r²SCAN predicts that Ca2PtTl [Fm-3m, #225] has a density ρ of 8.26 g/cm³, an energy relative to the most stable decomposition products of 118 meV atom⁻¹, a cohesive energy E_c of 3.62 eV/atom and a Fermi-level density of states of 0.52 per eV per atom.
r²SCAN predicts that Cu2Ti [Cmcm, #63] has a cell volume per atom of 13.1 Å³ per atom.